DFT-LDA predicts that a neutral copper antisite on the yttrium site ($\mathrm{Cu_{Y}}$) in CsCl-type YCu (in the yttrium-rich limit, using a cell of 32 atoms) (remark: doubtful: it includes the strain energy of another functional's geometry) has an energy of formation of 2.35 eV.
r2SCAN meta-GGA gives a neutral Ag vacancy in AgReO4 [I41/a] (48-atom cell, from the pure elements) an energy of formation of 1.87 eV.
SevenNet-0 (machine-learned potential) gives a neutral phosphorus monovacancy ($\mathrm{V_{P}}$) (site 1 of 4) in hexagonal TaNb$_6$P$_7$ [P$\bar{6}$m2] (pure-element reservoirs, 42-atom supercell) an energy of formation of 2.83 eV.
DFT (PBEsol) predicts that a neutral ruthenium monovacancy ($\mathrm{V_{Ru}}$) (next to 3 Pt and 9 Ru) in orthorhombic Ru$_3$Pt [Imm2] (in the ruthenium-rich limit, using a cell of 36 atoms) has an energy of formation of 1.96 eV.
DFT-LDA gives neutral hydrogen at an interstitial site ($\mathrm{H_{i}}$) in orthorhombic boron nitride [Fmm2] (in the nitrogen-rich limit, using a cell of 24 atoms) (remark: doubtful: it includes the strain energy of another functional's geometry) an energy of formation of 2.69 eV.
PBE+D3(BJ) predicts that a neutral P vacancy (next to 1 Ga and 3 In) in In2GaP2Sb [P3m1] (24-atom cell, from the pure elements) (remark: doubtful: it includes the strain energy of another functional's geometry) has an energy of formation of 1.83 eV.
DFT-LDA gives a neutral aluminum antisite on the indium site ($\mathrm{Al_{In}}$) (next to 1 Bi and 3 P) in monoclinic In$_2$Al$_2$P$_3$Bi [Pm] (pure-element reservoirs, 32-atom supercell) (remark: doubtful: it includes the strain energy of another functional's geometry) an energy of formation of -0.47 eV.
DFT (PBE) predicts that a neutral molybdenum monovacancy ($\mathrm{V_{Mo}}$) in Cr3Si-type Mo$_3$Al (in the molybdenum-rich limit, using a cell of 32 atoms) has an energy of formation of 3.41 eV.
PET-OMat-S (machine-learned potential) gives a neutral niobium monovacancy ($\mathrm{V_{Nb}}$) in hexagonal FeNbSe$_4$ [P$\bar{6}$m2] (pure-element reservoirs, 24-atom supercell) (remark: doubtful: it includes the strain energy of another functional's geometry) an energy of formation of 4.01 eV.
DFT (PBE) gives a neutral silicon antisite on the germanium site ($\mathrm{Si_{Ge}}$) in monoclinic ordered Ge$_{0.5}$Si$_{0.5}$O$_2$ [Pc] (pure-element reservoirs, 24-atom supercell) an energy of formation of -3.56 eV.
DFT-LDA gives a neutral silver monovacancy ($\mathrm{V_{Ag}}$) in cubic AgPb [Pm$\bar{3}$m] (in the silver-rich limit, using a cell of 32 atoms) (remark: doubtful: it includes the strain energy of another functional's geometry) an energy of formation of 0.21 eV.
r2SCAN meta-GGA gives a neutral titanium monovacancy ($\mathrm{V_{Ti}}$) (site 6 of 7) in monoclinic ordered Hf$_{0.125}$Ti$_{0.875}$Si [Pm] (pure-element reservoirs, 32-atom supercell) an energy of formation of 3.50 eV.
DFT (PBEsol) predicts that a neutral aluminum monovacancy ($\mathrm{V_{Al}}$) (site 3 of 5) in trigonal ordered W$_{0.5}$Mo$_{0.5}$Al$_5$ [P312] (pure-element reservoirs, 36-atom supercell) (remark: doubtful: it includes the strain energy of another functional's geometry) has an energy of formation of 2.10 eV.
DFT (PBE) gives a neutral sulfur monovacancy ($\mathrm{V_{S}}$) in trigonal Hf$_2$SSe$_2$Te [P3m1] (pure-element reservoirs, 24-atom supercell) (remark: doubtful: it includes the strain energy of another functional's geometry) an energy of formation of 4.14 eV.
WC gives neutral copper at an interstitial site ($\mathrm{Cu_{i}}$) in orthorhombic ordered Hf$_{0.25}$Zr$_{0.75}$O$_2$ [Pmm2] (pure-element reservoirs, 24-atom supercell) (remark: doubtful: it includes the strain energy of another functional's geometry) an energy of formation of 4.71 eV.
DFT (PBE) gives a neutral Al vacancy (site 4 of 5) in NbWAl10 [P312] (36-atom cell, from the pure elements) an energy of formation of 2.35 eV.
PBE+D3(BJ) gives a neutral Te interstitial in Mo3S4SeTe [Cm] (27-atom cell, from the pure elements) an energy of formation of 5.00 eV.
PET-OMat-S (machine-learned potential) predicts that a neutral monovacancy ($\mathrm{V_{Fe}}$) in tetragonal iron [I4/mmm] (pure-element reservoirs, 32-atom supercell) (remark: doubtful) has an energy of formation of 1.87 eV. In experiments on Fe (α, Im-3m), the vacancy formation energy is 1.61 eV.
SCAN gives neutral hydrogen at an interstitial site ($\mathrm{H_{i}}$) in trigonal ordered WSe$_{1.5}$Te$_{0.5}$ [P3m1] (pure-element reservoirs, 24-atom supercell) (remark: doubtful: it includes the strain energy of another functional's geometry) an energy of formation of 1.30 eV.
DFT (PBEsol) predicts that a neutral O vacancy (next to 2 Ge and 1 Hf) in HfTiGe2O8 [Immm] (36-atom cell, from the pure elements) has an energy of formation of 4.50 eV.
DFT-LDA predicts that a neutral Te vacancy (V_Te) in In4TeSeS2 [P3m1] (32-site supercell, all Δμ = 0 relative to the elemental phases) (remark: doubtful: it includes the strain energy of another functional's geometry) has an energy of formation of 1.59 eV.
DFT (PBE) gives a neutral tantalum monovacancy ($\mathrm{V_{Ta}}$) (site 1 of 2) in monoclinic MgHfTa$_2$O$_8$ [C2] (pure-element reservoirs, 24-atom supercell) an energy of formation of 16.07 eV.
PET-OMat-S (machine-learned potential) predicts that a neutral bismuth self-interstitial ($\mathrm{Bi_{i}}$) in tetragonal Al$_5$Sb$_4$Bi [I$\bar{4}$m2] (pure-element reservoirs, 50-atom supercell) has an energy of formation of 2.77 eV.
DFT (PBEsol) predicts that a neutral selenium self-interstitial ($\mathrm{Se_{i}}$) in orthorhombic CuGaSSe [I2$_1$2$_1$2$_1$] (pure-element reservoirs, 32-atom supercell) has an energy of formation of 2.30 eV.